Simulation summary

When the reaction [C3H8N]* + HfCp(NMe2)3 → NMe2* + [C3H8N]Hf(C5H5)(NMe2)2* (HfCp(NMe2)3 = (cyclopentadienyl)tris(dimethylamido)hafnium) at a full inhibitor layer of trimethylamine (bound by NMe3 → C3H8N* + ½ H2; 3.2 per nm²), less one molecule per cell, on Ru (0001), bare (1.57 nm² cell, gas at 10 Pa) is calculated with transition-state theory on rev-vdW-DF2//r²SCAN+rVV10 (remark: not checked against measurements; an unconfirmed saddle; with estimated vibrations), the log10 of the rate constant from the adsorbed state in s⁻¹ at 250 °C is -9.1.
When the reaction [C4H9S]* + Ru(EtCp)2 → EtCp* + [C4H9S]Ru(EtCp) (Ru(EtCp)2 = bis(ethylcyclopentadienyl)ruthenium) at a full inhibitor layer of butanethiol (bound by BuSH + OH* → C4H9S* + H2O; 3.3 per nm²), less one molecule per cell, on a-HfO2 (6.7 OH/nm²) (1.19 nm² cell, gas at 10 Pa) is calculated with transition-state theory on optB88-vdW//r²SCAN+rVV10 (remark: not checked against measurements; a lower path may exist; from a constrained structure, not a true saddle; one patch of a glass that a learned potential made; the constraint may raise the top; the true top may be higher; with estimated vibrations), the log10 of the rate constant from the adsorbed state in s⁻¹ at 250 °C is -24.7.
We ran transition-state theory on rev-vdW-DF2//r²SCAN+rVV10 on the reaction N-H* + Ru(EtCp)(dmpd) → N-Ru(dmpd)* + EtCpH (Ru(EtCp)(dmpd) = (2,4-dimethylpentadienyl)(ethylcyclopentadienyl)ruthenium) at a full inhibitor layer of acetylacetone (enol) (bound by Hacac + NH2* → C5H7O2* + NH3; 3.4 per nm²), less one molecule per cell, on non-crystalline Si3N4 with 4.3 surface NH2 and 4.3 surface NH per square nanometer (1.16 nm² cell, gas at 10 Pa) (remark: not checked against measurements; a spectator ligand has slipped on or left its metal; crowded by its periodic images; its edge-sharing tetrahedra may be unusually reactive; one patch of a glass that a learned potential made; the slab has a lower form; with estimated vibrations) and found that its log10 of the rate constant from the adsorbed state in s⁻¹ at 250 °C is -20.0.
We ran transition-state theory on rev-vdW-DF2//r²SCAN+rVV10 on the reaction Mo(PhEt)2 → C16H19Mo* + H* (by C-H scission; Mo(PhEt)2 = bis(ethylbenzene)molybdenum) at a full inhibitor layer of acetic acid (bound by AcOH → C2H3O2* + ½ H2; 7.4 per nm²) on bare W(110) (1.48 nm² cell, gas at 10 Pa) (remark: not checked against measurements; a structure isn't fully relaxed; from a constrained structure, not a true saddle; the inhibitors move aside, over an unknown barrier; with estimated vibrations) and found that its log10 of the rate constant from the adsorbed state in s⁻¹ at 250 °C is -36.0.
When the reaction GeCl4 → GeCl3* + Cl* (opening one of the surface's Si-Si bonds) on Si(100)-(2×1) with H-Si-Si-H surface dimers (one H per dimer atom) (1.18 nm² cell, gas at 10 Pa) is calculated with transition-state theory on rev-vdW-DF2//r²SCAN+rVV10 (remark: this method missed its lab check on sticking probabilities; from a constrained structure, not a true saddle; with estimated vibrations), the log10 of the rate constant from the adsorbed state in s⁻¹ at 250 °C is -1.1.
When the reaction [C2H3O2]* + HfCp(OMe)3 → OMe* + [C2H3O2]Hf(C5H5)(OMe)2 (HfCp(OMe)3 = (cyclopentadienyl)trimethoxohafnium) at a full inhibitor layer of acetic acid (bound by AcOH + OH* → C2H3O2* + H2O; 3.4 per nm²), less one molecule per cell, on a-SiO2 (4.1 OH/nm²) (1.45 nm² cell, gas at 10 Pa) is calculated with transition-state theory on ωB97M-V//r²SCAN+rVV10 (remark: not checked against measurements; one patch of a glass that a learned potential made; the slab has a lower form; with estimated vibrations), the log10 of the rate constant from the adsorbed state in s⁻¹ at 250 °C is 2.0.
When the reaction [C6H5S]* + Ru(tmm)(CO)3 → [C6H5S]Ru(tmm)(CO)2* + CO (Ru(tmm)(CO)3 = tricarbonyl(trimethylenemethane)ruthenium) at a full inhibitor layer of benzenethiol (bound by PhSH → C6H5S* + ½ H2; 2.8 per nm²), less one molecule per cell, on TiN(100) (clean surface) (1.78 nm² cell, gas at 10 Pa) is calculated with transition-state theory on rev-vdW-DF2//r²SCAN+rVV10 (remark: not checked against measurements; an unconfirmed saddle; its electronic state is in doubt; with estimated vibrations), the log10 of the rate constant from the adsorbed state in s⁻¹ at 250 °C is -3.0.
We ran transition-state theory on ωB97M-V//r²SCAN+rVV10 on the reaction O-[C4H12NSi]* + AlMe2(OiPr) → O-AlMe(OiPr)* + [C4H12NSi]Me (AlMe2(OiPr) = isopropoxodimethylaluminium) at a full inhibitor layer of bis(dimethylamino)dimethylsilane (bound by SiMe2(NMe2)2 + H* → SiC4H12N* + C2H7N; 1.8 per nm²) on a-Al2O3 (7.2 OH/nm²) (1.11 nm² cell, gas at 10 Pa) (remark: not checked against measurements; one patch of a glass that a learned potential made; the slab has a lower form; with estimated vibrations) and found that its log10 of the rate constant from the adsorbed state in s⁻¹ at 250 °C is -12.4.
We ran transition-state theory on rev-vdW-DF2//r²SCAN+rVV10 on the reaction EtOH → OEt* + H* (by O-H scission; EtOH = ethanol) on amorphous Ta2O5 with 4.7 OH per nm² (1.27 nm² cell, gas at 10 Pa) (remark: this method missed its lab check on sticking probabilities; a lower path may exist; one patch of a glass that a learned potential made; the slab has a lower form; with estimated vibrations) and found that its log10 of the rate constant from the adsorbed state in s⁻¹ at 250 °C is 7.2.
We ran transition-state theory on rev-vdW-DF2//r²SCAN+rVV10 on the reaction [C5H4N]* + Hf(NMe2)4 → NMe2* + [C5H4N]Hf(NMe2)3* (Hf(NMe2)4 = tetrakis(dimethylamido)hafnium) at a full inhibitor layer of pyridine (bound by pyridine → C5H4N* + ½ H2; 4.6 per nm²), less one molecule per cell, on Mo (110), bare (1.54 nm² cell, gas at 10 Pa) (remark: not checked against measurements; from a constrained structure, not a true saddle; with estimated vibrations) and found that its log10 of the rate constant from the adsorbed state in s⁻¹ at 250 °C is -4.0.
We ran transition-state theory on optB88-vdW//r²SCAN+rVV10 on the reaction [C5H7O2]* + Ru(tmm)(CO)3 → [C5H7O2]Ru(tmm)(CO)2* + CO (Ru(tmm)(CO)3 = tricarbonyl(trimethylenemethane)ruthenium) at a full inhibitor layer of acetylacetone (enol) (bound by Hacac + OH* → C5H7O2* + H2O; 3.0 per nm²), less one molecule per cell, on hydroxylated m-ZrO2(-111) surface (4.5 bridging OH/nm²) (1.33 nm² cell, gas at 10 Pa) (remark: not checked against measurements; from a constrained structure, not a true saddle; the reference layer relaxed to a lower form; with estimated vibrations) and found that its log10 of the rate constant from the adsorbed state in s⁻¹ at 250 °C is -8.5.
When the reaction [C5H6N]* + Ru(tmm)(CO)3 → [C5H6N]Ru(tmm)(CO)2* + CO (Ru(tmm)(CO)3 = tricarbonyl(trimethylenemethane)ruthenium) at a full inhibitor layer of pyridine (bound by pyridine + H* → C5H6N*; 1.4 per nm²) on amorphous TiO2 with 4.1 OH per nm² (1.46 nm² cell, gas at 10 Pa) is calculated with transition-state theory on HSE06-D3(BJ)//r²SCAN+rVV10 (remark: not checked against measurements; from a constrained structure, not a true saddle; one patch of a glass that a learned potential made; the reference layer relaxed to a lower form; with estimated vibrations), the log10 of the rate constant from the adsorbed state in s⁻¹ at 250 °C is -11.8.
We ran transition-state theory on optB88-vdW//r²SCAN+rVV10 on the reaction SiMe3(NMe2) → SiMe3* + NMe2* (SiMe3(NMe2) = (dimethylamino)trimethylsilane) on adsorbate-free (010) face of NiSi (Miller indices referred to the Pnma cell with b shortest) (1.13 nm² cell, gas at 10 Pa) (remark: r2SCAN+rVV10 missed its lab check on sticking probabilities; the slab has a lower form) and found that its log10 of the rate constant from the adsorbed state in s⁻¹ at 250 °C is 2.1.
We ran transition-state theory on optB88-vdW//r²SCAN+rVV10 on the reaction Hf(NMe2)4 → Hf(NMe2)3* + NMe2* (Hf(NMe2)4 = tetrakis(dimethylamido)hafnium) at a full inhibitor layer of butanethiol (bound by BuSH → C4H9S* + H*; 5.1 per nm²) on bare C54-TiSi2(001) slab (1.57 nm² cell, gas at 10 Pa) (remark: not checked against measurements; a surface atom is drawn up, over an unknown barrier; from a constrained structure, not a true saddle; includes a rearrangement of the surface; other bonds change too; the inhibitors move aside, over an unknown barrier; the slab has a lower form; with estimated vibrations) and found that its log10 of the rate constant from the adsorbed state in s⁻¹ at 250 °C is -24.9.
We ran transition-state theory on optB88-vdW//r²SCAN+rVV10 on the reaction [C6H6N]* + MoO2Cl2 → Cl* + [C6H6N]MoO2Cl at a full inhibitor layer of aniline (bound by aniline + OH* → C6H6N* + H2O; 2.7 per nm²) on amorphous MoO3 with 4.1 OH/nm² (model of the native oxide on Mo) (1.46 nm² cell, gas at 10 Pa) (remark: not checked against measurements; an unconfirmed saddle; one patch of a glass that a learned potential made; with estimated vibrations) and found that its log10 of the rate constant from the adsorbed state in s⁻¹ at 400 °C is 3.6.
When the reaction Hf(NMe2)4 → Hf(NMe2)3* + NMe2* (Hf(NMe2)4 = tetrakis(dimethylamido)hafnium) at a full inhibitor layer of butanethiol (bound by BuSH → C4H9S* + ½ H2; 5.6 per nm²), less one molecule per cell, on Cu (110), bare (1.08 nm² cell, gas at 10 Pa) is calculated with transition-state theory on optB88-vdW//r²SCAN+rVV10 (remark: not checked against measurements; a surface atom is drawn up, over an unknown barrier; from a constrained structure, not a true saddle; the inhibitors move aside, over an unknown barrier; with estimated vibrations), the log10 of the rate constant from the adsorbed state in s⁻¹ at 250 °C is -25.4.
We ran transition-state theory on optB88-vdW//r²SCAN+rVV10 on the reaction N-H* + Si2H6 → N-SiH3* + SiH4 on a-Si2N2O (NH2: 1.7 nm⁻², OH: 3.4 nm⁻², NH: 3.4 nm⁻²) (1.18 nm² cell, gas at 10 Pa) (remark: r2SCAN+rVV10 missed its lab check on sticking probabilities; its edge-sharing tetrahedra may be unusually reactive; one patch of a glass that a learned potential made; the slab has a lower form; with estimated vibrations) and found that its log10 of the rate constant from the adsorbed state in s⁻¹ at 250 °C is -4.0.